First-principles data

1. baddeleyite (zirconia), Al_Zr, charge 0, spin 1/2, about C1 symmetry, nucleus: Zr with 7 O at 2.05 to 2.32 Å, 2.32 Å from the atom with the most spin: HSE06 (remark: a lower, rearranged state exists) quadrupole interaction constant eQV_zz/h for zirconium-91 -38.7 MHz, asymmetry of the EFG tensor 0.46, local spin population from Voronoi analysis -0.011 electrons, atomic s spin population ρs (PAW sphere) -0.002 electrons, Np↑ − Np↓ in the atom's PAW sphere -0.001 electrons, atomic d spin population ρd (PAW sphere) -0.008 electrons